Computed values

r²SCAN run on InGaZnO4 in the amorphous state, O atom (bonded to 2 Ga and 1 Zn; 1.69 Å from the defect) at interstitial H (charge -1; as a hydroxyl; nearest metals Zn at 2.4 Å, Zn at 2.4 Å, Zn at 2.5 Å, In at 2.7 Å and Ga at 2.8 Å) (remark: not checked against measurements; a learned potential made the glass; metals trap two of the electrons, and in HSE06 such forms are almost never as stable as charge +1; includes a lasting rearrangement of the glass; without the cell's charged background, about 0.2 eV higher per unit of positive charge; with the core hole its sign may differ) finished: O 1s binding energy shift in the initial-state approximation, relative to the O mean in the pristine film = 0.12 eV, O 1s BE shift (initial state only, same atom, defective minus pristine) = 0.05 eV